First-principles data

r2SCAN+SOC predicts that hexagonal Y3AgAl3Ge2 (P-62m) has an E_f of -0.7 eV/atom.
PET-OMAD-S+D3(BJ) (machine-learned potential) gives K2AlTlTe4 (I-42m) an E_f of -0.6 eV/atom.
PET-OMat-S (machine-learned potential) gives trigonal In2AlNSb2 (P3m1) an E_f of 0.1 eV/atom.
HSE predicts that Sr2Cu2SiGe (P-6m2) has an E_f of -0.4 eV/atom.
r²SCAN predicts that NiAu2Cu (Pmmm) has an E_f of 0.0 eV/atom.
AM05 gives tetragonal HfV2N (P4/nmm) (remark: doubtful: it includes the strain energy of another functional's geometry) an E_f of -1.0 eV/atom.
RPA@r2SCAN predicts that cubic ScAuSi (F-43m) has an E_f of -0.6 eV/atom.
SOGGA11 gives hexagonal Hf4ZnGaN2 (P-6m2) an E_f of -1.1 eV/atom.
HSE predicts that tetragonal Ti2TaSn (P4/mmm) has an E_f of -0.3 eV/atom.
LDA gives tetragonal CoNiIn2 (P4/mmm) (remark: doubtful: it includes the strain energy of another functional's geometry) an E_f of 0.1 eV/atom.
r²SCAN gives tetragonal Hf3NbCN3 (I4mm) an E_f of -1.6 eV/atom.
optB88-vdW predicts that tetragonal SrCuNiP2 (I-4m2) has an E_f of -0.7 eV/atom.